First-principles data

Calculations on a surface O atom (bonded to 2 Al, and to W of the adsorbate; 0.2 Å above the adsorbate-free surface's top heavy atom) beside reacted WOCl4 (split into Cl2OW (on Al and O) and 2 × Cl (on Al)) on clean α-Al₂O₃(0001) (adsorbate coverage of 0.73 per nm²) with r²SCAN ΔSCF on r²SCAN+rVV10 geometries (remark: its lab check passed, but had no case like this; other products may be lower) yield a binding energy Eb of the oxygen 1s level with respect to the vacuum level of the surface without adsorbates (calibrated to one measured line) of 536.91 eV, an O 1s chemical shift referenced to the substrate's own O 1s line of 1.57 eV, an O 1s core-level shift excluding final-state screening, relative to the same line of the substrate of 1.94 eV and a core-hole screening contribution to the O 1s BE shift relative to the substrate signal of -0.37 eV.

Calculations on an N atom (bonded to H, C and Si, and to Zr of the surface) of intact adsorbed SiH2(NHtBu)2 on hydroxylated monoclinic ZrO2(-111), with 4.5 bridging OH per nm² (coverage 0.75 per nm²) with HSE06 ΔSCF on r²SCAN+rVV10 geometries (remark: not checked against measurements; a bond of the surface opens) yield a core-level N 1s binding-energy shift (relative to N bonded to H, C and Si in gaseous SiH2(NHtBu)2) of -0.48 eV.

Calculations on P on W's site in amorphous W4N (mean over sites) with PBEsol on r²SCAN geometries (remark: not checked against measurements; a learned potential made the glass; sites were chosen for an easy hop of the host's atom) yield an impurity–vacancy binding energy with a neighboring V_W (positive values mean attraction) of 0.22 eV, a migration barrier into a neighboring W vacancy of 0.45 eV and a vacancy-assisted diffusion activation energy measured from the W self-diffusion value (difference of migration barriers, less the binding to the vacancy) of -0.50 eV.

Calculations on an intermediate in the gas-phase formation of VOCl₂I and AlClI₂ from VOCl₃ and AlI₃ via ligand exchange (on the singlet surface, new bonds made with the old ones still present) with ωB97X-D3(BJ) yield a V–Cl distance (bond broken in the reaction) of 2.44 Å, a Mayer bond order (MBO) of the V–Cl bond cleaved during the reaction of 0.61, an Al–I distance (bond broken in the reaction) of 2.58 Å, a Mayer bond order (MBO) of the Al–I bond cleaved during the reaction of 0.71, a V-I internuclear distance for the bond formed in going from reactants to products of 2.72 Å and a MBO(V–I) for the bond formed during the reaction of 0.78.

Calculations on the aqueous cleavage of the Ti-N bond of TiF3-NH2 (a cluster model of the oxidised surface of a nitride of Ti) by F⁻ (3 further explicit waters, etchant at 1 mol/L, a path on which the metal first binds the new group) with r²SCAN-D4/SMD//B3LYP-D4 (remark: this method missed its lab check; includes the metal's uptake of water; the metal may hold too few waters) yield a ΔG of the reactant complex vs. separated reactants (25 °C) of -106.7 kJ mol⁻¹.

With r²SCAN+rVV10, we obtain for a polar o-phase (Pca21) ZrO₂ (001) film with 6 layers of metal ions and vacuum on both sides (polar axis [001], (1×2) surface cell of 53 Å² with 2 × (OH⁻ adsorbed on the P+ surface, H⁺ on the P− surface) and 2 Sc_Zr + 1 V_O, dopants at the slab center) (remark: not checked against measurements; the doped film is only metastable; includes a lasting rearrangement of the host; includes a rearrangement of a face; sensitive to the arrangement of H; its sign can depend on which middle layer the dopants took) a doping-induced change in the vacuum level difference (positive polar surface minus negative polar surface) of -1.37 eV.

With binary-encounter-Bethe (BEB) theory on G0W0 levels//ωB97X-D3(BJ), we obtain for gaseous Ru(acac)2(CO)2 (name: bis(acetylacetonato)dicarbonylruthenium) (remark: not checked against measurements) a Maxwellian-averaged ionization rate coefficient at an electron temperature of 2 eV of 1.4e-15 m³/s, a Maxwellian-averaged ionization rate coefficient at an electron temperature of 3 eV of 9.7e-15 m³/s, a Maxwellian-averaged ionization rate coefficient at an electron temperature of 5 eV of 5.8e-14 m³/s and a Maxwellian-averaged ionization rate coefficient at an electron temperature of 10 eV of 3e-13 m³/s.

With r²SCAN molecular dynamics, we obtain for the recoil ejection of F from the surface of monoclinic HfO₂(-111) with a hydroxylated surface of 2.3 μ1-OH and 2.3 bridging OH per nm², onto which 0.8 HF per nm² were added (primary knock-on atom F, 0.16 Å deeper than the outermost atom, 1 F–Hf bond to the slab, directed along the normal toward vacuum, 1.31 nm² cell, 0 K) (remark: not checked against measurements; it probably comes clear as an ion, and the cost of making it neutral is counted; from the kinematics of one elastic head-on hit from behind, so not a sputtering threshold) a minimum incident He ion energy to reach the recoil threshold of 13.6 eV, a minimum incident Ne ion energy to reach the recoil threshold of 7.85 eV, a minimum incident Ar ion energy to reach the recoil threshold of 8.97 eV, a minimum incident Kr ion energy to reach the recoil threshold of 13.0 eV, a minimum incident Xe ion energy to reach the recoil threshold of 17.7 eV and an electron energy at which the maximum energy transfer T_max equals the threshold recoil energy of 63.9 keV.

Calculations on a nearest-neighbor V_O–Ga_Hf pair in ZrHfO₄ (Pc) (polar orthorhombic phase, alternating Hf/Zr (001) layers, charge state -3, O site coordinated by 2 Hf (2.04–2.14 Å) and 1 Zr (2.17 Å)) with DFT-r2SCAN yield a 3-atom average QTAIM charge for the lower-valued of 2 kinds of O site 3.2 Å from the defect centre of -1.35 e, a Bader charge on a single O atom at 3.2 Å from the defect centre, the higher of 2 distinct values there of -1.31 e, a Bader charge on a single Zr atom at 3.2 Å from the defect centre of 2.40 e, a Bader charge on a single O atom at 3.3 Å from the defect centre of -1.38 e, a Bader charge on a single O atom at 3.4 Å from the defect centre of -1.29 e and a Bader charge on a single O atom at 3.6 Å from the defect centre of -1.35 e.

Calculations on the reaction Si-N + HBr → Si-Br + H-N of one molecule with one Si-N bond in a-Hf₂Si₂O₅N₂ (on average for 3 bonds taken as representative) with PBE0-D3(BJ) on r²SCAN+rVV10 geometries (remark: the same calculation in r2SCAN+rVV10 missed its lab check on reaction energies; a learned potential made the glass; the search is unsure in glasses with a metal; many such bonds gave no path; at some sites the attacked bond doesn't fully break) yield an energy of the product minus that of the free molecule plus the empty glass of 0.29 eV.

Calculations on the aqueous conversion of [SiO(C6H5O)(OH)2]⁻ (tetrahedral, singlet, ligand bound by 1 phenolic O) to [Si(C6H5O)(OH)4]⁻ (trigonal bipyramidal, singlet, ligand bound by 1 phenolic O) (balanced by liquid water; ligand, in any protonation state: phenolate) with LC-ωPBE-D3(BJ)/SMD//B3LYP-D4 with no outer waters (remark: not checked against measurements) yield a standard Gibbs energy change (ΔG°, 25 °C) of 3.1 kJ mol⁻¹.

With rev-vdW-DF2, we obtain for AlCpCl2 adsorbed on Al-terminated Ni2Al3(10-11) a minimum Al-Al bond length between adsorbate and surface of 2.54 Å, a shortest Cl-Al distance (adsorbate Cl, surface Al) of 2.31 Å, a r_max(Al–C), adsorbate-internal bonds of 2.54 Å, a longest C-C bond length in the adsorbate of 1.44 Å and a r_max(Al–Cl), adsorbate-internal bonds of 2.57 Å.

Calculations on the band of the antisymmetric N-C stretch of CH3 bonded to N (mixed with the rock of CH3 bonded to N; the higher in wavenumber of 2 such; 2 modes per cell) at the reacting site after the step O-Mo(NMe2)3* → O-MoH(NMe2)2* + MeN=CH2 (earlier: Mo(NMe2)4 binds at O-H and loses NMe2 as HNMe2) on hydroxylated (101) face of α-cristobalite SiO₂ with 4.9 OH nm⁻² present as single silanols (cell area 1.6 nm²) with rev-vdW-DF2 (remark: not checked against measurements; the product may have lower forms) yield an IR intensity per cell with the field normal to the surface of 16 km/mol.

With r²SCAN+rVV10//rev-vdW-DF2, we obtain for the reaction Rh(CH3C(O)CHC(CH2)O)(C2H4)2* → Rh(C2H4)2* + CH3C(O)CHC(CH2)O* on Rh(100) (remark: this method puts whole depositions too far uphill) a reaction energy E_rxn, non-interacting separate adsorbates of -0.76 eV.

Calculations on O on P's site next to O on P's site in zinc-blende InP (F-43m) (charge 0, atom: P with 4 In at 2.54 to 2.74 Å, 4.3 Å from the defect) with DFT-r2SCAN yield a QTAIM atomic charge of P in the ground state of -0.84 e and a change in P Bader charge relative to the perfect crystal of -0.02 e.

Calculations on strontium and tin co-doped GaN, rocksalt phase, at 4.17% and 4.17% of the cation sites, respectively (unstressed, disorder represented by a single Ga₄₄Sr₂Sn₂N₄₈ quasirandom cell) with r²SCAN+rVV10 yield an effective coordination number (ECN) of Ga of 5.7, a mean Ga bond length of 2.111 Å, an effective coordination number (ECN) of Sn of 6.0, a mean Sn bond length of 2.173 Å, an effective coordination number (ECN) of Sr of 6.0 and a mean Sr bond length of 2.389 Å.

Calculations on a Zn atom (bonded to 4 O; 3.79 Å from the defect) at an O vacancy holding one H (charge -1; as H on metal; the missing O was bonded to 1 In and 2 Zn; nearest metals Zn at 1.6 Å, Zn at 1.8 Å, In at 1.8 Å, In at 2.8 Å and Zn at 2.8 Å) in amorphous indium gallium zinc oxide with an atomic ratio of In:Ga:Zn = 1:1:4 with DFT-r2SCAN (remark: such values missed their lab check; a learned potential made the glass; metals trap two of the electrons, and in HSE06 such forms are almost never as stable as charge +1) yield an electric quadrupole interaction constant C_Q(⁶⁷Zn) of 24.8 MHz and a quadrupolar asymmetry parameter ηQ of 0.54.

Calculations on InAs (F-43m) with Zr on 3.12% of the In sites (5.6×10²⁰ cm⁻³) (periodic array of neutral dopants, at the undoped r2SCAN+rVV10 lattice, site symmetry 222, no spin-orbit coupling) with DFT-r2SCAN (remark: not checked against measurements; another form is close in energy, and other methods may prefer it; dopant states pin the Fermi level, so the carrier count is an estimate) yield a mean position of the second-lowest majority-spin-channel Zr-d state in the conduction band with respect to the valence-band top of 1.47 eV, a bottom of the second-lowest majority-spin Zr d level in the conduction band above the valence band edge of 1.42 eV, an E_top of the second-lowest majority-spin Zr d conduction-band level − E_VBM of 1.55 eV, a filling of the second-lowest majority-spin Zr d level in the conduction band of 0.0 % and a second-lowest majority-spin Zr d conduction-band level weight on Zr of 59 %.

Calculations on Cr diffusion in bulk Cu with DFT-PBEsol (remark: the same calculation in r2SCAN missed its lab check) yield a relative energy of substitutional Cr, referenced to the most stable Cr state there of 0.00 eV and a relative energy of the substitutional Cr–vacancy pair on Cu sites, referenced to the most stable Cr state there of 1.27 eV.

With PBEsol ΔSCF on HSE06 geometries, we obtain for a Si atom (bonded to 2 O at 1.61 to 1.62 Å, 1 N at 1.70 Å and 1 Si at 2.33 Å; bonded to the added N; 1.3 Å into the amorphous SiO2 from the interface) at a Si dangling bond (backed by two O and one Si) with added NH2 (charge 0; 1.7 Å into the amorphous SiO2 from the interface) in a stack of SiO₂/Si(110) (remark: atoms' shifts narrowly missed their lab check; one small model of the interface; the frozen core made Si's shifts 12% too large in test molecules) an EB(Si 2p, with defect) − EB(Si 2p, same atom without defect) of 0.11 eV, an initial-state Si 2p binding energy shift relative to the same atom in the defect-free structure of 0.04 eV and a final-state component of the Si 2p CLS vs. the same atom in the defect-free cell of 0.07 eV.

Calculations on Sn adatom on a free-standing 1H-MoS₂ monolayer with two neighbouring V_S2 column vacancies, top and bottom S missing in each (adatom at its binding site) with r²SCAN+rVV10 yield a minimum Sn–S distance of 2.84 Å.

Calculations on an As vacancy near the interface of pseudomorphic In0.5Ga0.5P on GaAs(001) (4.9 Å into the GaAs from interface 1, at a site bonded to 4 Ga) with DFT-HSE06 (remark: one site in one model; this method missed its lab check; includes rebonding) yield a mass-weighted displacement ΔQ between charge states +1 and -1 of 16.4 amu^½ Å.

With r²SCAN+rVV10, we obtain for the ligand transfer F* + AlCl2(CH3) → Cl* + AlFCl(CH3), which hands Cl to a top Zr atom (originally bonded to 6 F) on β-ZrF4(-111) (1.80 nm² cell) a ZPE correction to the activation energy from the adsorbed state of -0.01 eV, a ΔZPE‡ (separated reactants → TS) of 0.06 eV, a zero-point energy change upon adsorption prior to reaction of 0.07 eV and a zero-point correction to ΔEr, non-interacting reactants to non-interacting products of 0.00 eV.

With ωB97M-V//ωB97X-D3(BJ), we obtain for gaseous WOCl3(py) (name: trichlorooxo(pyridine)tungsten) (remark: not checked against measurements) an electron affinity (adiabatic) of 1.86 eV.

Calculations on SiH₄* dissociation into SiH₃* and H* on Si-terminated NiSi₂(111) with 13.0 preadsorbed Ni atoms per nm² (surface cell area 1.15 nm²) with RPBE//rev-vdW-DF2 (remark: not checked against measurements) yield a reaction energy E_rxn, non-interacting separate adsorbates of -0.31 eV.

With DFT-r2SCAN, we obtain for a Zn atom (bonded to 4 O; 2.24 Å from the defect) at an O vacancy holding one H (charge +1; as H on metal; the missing O was bonded to 1 In, 2 Ga and 1 Zn; nearest metals Ga at 1.8 Å, Zn at 2.2 Å, In at 2.4 Å, Ga at 3.1 Å and Zn at 3.5 Å) in amorphous indium gallium zinc oxide with an atomic ratio of In:Ga:Zn = 2:3:1 (remark: such values missed their lab check; a learned potential made the glass; includes a lasting rearrangement of the glass) an electric quadrupole interaction constant C_Q(⁶⁷Zn) of 20.1 MHz and a quadrupolar asymmetry parameter ηQ of 0.81.

With r²SCAN+rVV10, we obtain for an O atom (bonded to W, and to Ru of the surface) of intact adsorbed WOCl4 on Ru(0001), with a quarter layer of O in hcp hollows (2×2) (coverage 0.99 per nm²) (remark: at best metastable, as a reacted form is lower) an interatomic distance between bonded O and W atoms of 1.75 Å, a r(O_ads–Ru_surf) of 2.20 Å and a vertical position with respect to the top non-H surface atom prior to adsorption of 1.0 Å.

Calculations on the reaction N2H4* → NH2NH* + H* on Ir(111) precovered with 7.8 Cl per nm² (1.03 nm² cell) with RPBE//rev-vdW-DF2 (remark: the layer rearranges into a higher form than its reference, and a lower one may exist; the barrier may be too high, as the path starts above the reactants' lowest state; the search may have missed a lower arrangement of the layer) yield a barrier height from the adsorbed reactant to the transition state of 1.76 eV.

With DFT-r2SCAN, we obtain for an excess boron atom in a-Ti₄₂Si₈N₅₀ (ensemble average over cells) (remark: not checked against measurements; a most stable site has a host atom moved to another place, and a lower one may have been missed; the glass itself settled at a site, which makes this unsure; a cell of the glass isn't fully settled; the settled glass's own saddles weren't calculated, which makes the barrier unsure; an unconverged hop may be higher; a learned potential made the glass) a ZPE correction to ED of -0.03 eV.

With PBE0-D3(BJ) on r²SCAN+rVV10 geometries, we obtain for the reaction Al-O + H2 → Al-H + H-O of one molecule with one Al-O bond in a-Zr₂Al₂O₇ (one scissile bond (1.81 Å, chosen for a low TS), attacked Al center bound to 5 O, leaving-group O to 1 Al and 2 Zr at 101° and 125° to the scissile bond) (remark: not checked against measurements; a learned potential made the glass; the search is unsure in glasses with a metal) a reactant complex energy with respect to the isolated molecule and the empty glass of 0.46 eV.

With DFT-r2SCAN, we obtain for an O atom (bonded to 1 In and 3 Zn; 2.70 Å from the defect) at an O vacancy (charge 0; the missing O was bonded to 1 In and 2 Zn; nearest metals Zn at 1.7 Å, In at 1.8 Å, Zn at 2.4 Å, In at 3.5 Å and In at 3.5 Å) in amorphous In-Zn oxide (In:Zn = 2:1) (remark: not checked against measurements; a learned potential made the glass; includes a lasting rearrangement of the glass; with the core hole its sign may differ) an O 1s binding energy shift in the initial-state approximation, relative to the O mean in the pristine film of 0.00 eV and a ΔEB(O 1s, initial state) with respect to the same site in the defect-free cell of 0.30 eV.

With r²SCAN+rVV10, we obtain for the removal of one surface atom as AsH3(g) on bare GaAs(110) following hydrogen adsorption, 4.4 × 10¹⁴ cm⁻² H added (1.35 nm² surface cell) (remark: not checked against measurements; an upper bound) a removal energy at the easiest site found, with any ligands taken from the surface of 2.85 eV.